Computed values

1. Rh2Pt (P-3m1): r2SCAN+rVV10 near-Fermi-level density of states (DOS, window half-width ≈ 0.4 eV) 1.473 states/eV per atom